Calculated properties

Q: What does rev-vdW-DF2//r²SCAN+rVV10 give for the reaction [C7H5O2]* + HfCl4 → Cl* + [C7H5O2]HfCl3 at a full inhibitor layer of benzoic acid (bound by PhCOOH + NH2* → C7H5O2* + NH3; 4.3 per nm²) on amorphous Si3N4 surface with 4.3 NH2 nm⁻² and 4.3 NH nm⁻² (1.16 nm² of surface per supercell) (remark: not checked against measurements; its edge-sharing tetrahedra may be unusually reactive; one patch of a glass that a learned potential made; the slab has a lower form)?
A: The ΔE, separated reactants → adsorbed products is 0.83 eV and the ΔE, separated reactants → separated products is 0.27 eV.

Task: estimate the rev-vdW-DF2 result for Mo–NO bond cleavage in adsorbed Mo(NO), giving Mo* + NO*, on Mo(321) (remark: this method puts whole depositions too far uphill; a ligand is bound by another atom than usual).
Answer: surface reaction energy ΔE, each adsorbate in its own cell 0.23 eV

Q: What does r²SCAN+rVV10//rev-vdW-DF2 give for scission of SiCl3I* into SiCl2I* and Cl* on the (100) face of the δ phase of Ni2Si terminated by Ni (axes b < a < c) (remark: not checked against measurements; a bond is so stretched that an adsorbate may be little more than its pieces)?
A: The surface reaction energy ΔE, each adsorbate in its own cell is -1.54 eV.

Q: What does rev-vdW-DF2 give for the reaction CH3C(CH2)CH2* → tmm* + H* on N-terminated ε-TaN(10-11) (tmm: trimethylenemethane) (remark: not checked against measurements)?
A: The surface reaction energy ΔE, each adsorbate in its own cell is -0.83 eV.

Q: What does r²SCAN+rVV10 give for the etch step (*Ge)2(*GeF)SiF → the surface without it + SiF2(g) (SiF2 leaving, with its neighbour's F; Ge in place of three of the site's Si neighbours) on Si(100)-(2×1), with one F on each dimer atom (1.18 nm² cell) (remark: this method missed its lab check on desorption; for the first to leave a perfect terrace)?
A: The energy of reaction with the products at infinite separation is 3.16 eV.

Q: What does optB88-vdW//rev-vdW-DF2 give for the reaction Ti(N(CH3)2)2(C2H5)Cl* → Ti(N(CH3)2)2(C2H4)Cl* + H* on Al-terminated γ-TiAl(110) (remark: this method puts whole depositions too far uphill)?
A: The surface reaction energy ΔE, each adsorbate in its own cell is 0.14 eV.

Task: estimate the r²SCAN+rVV10//rev-vdW-DF2 result for amidinate ligand transfer to the Ni(111) surface (AlH(Me-amd)* → AlH* + Me-amd*) (Me-amd: N,N'-dimethylacetamidinate) (remark: this method puts whole depositions too far uphill).
Answer: surface reaction energy ΔE, each adsorbate in its own cell 0.17 eV

Task: estimate the rev-vdW-DF2 result for the reaction SiHCl* → SiCl* + H* on Si-terminated MnP-type RhSi(011) (axes b < a < c) (remark: not checked against measurements).
Answer: surface reaction energy ΔE, each adsorbate in its own cell 0.07 eV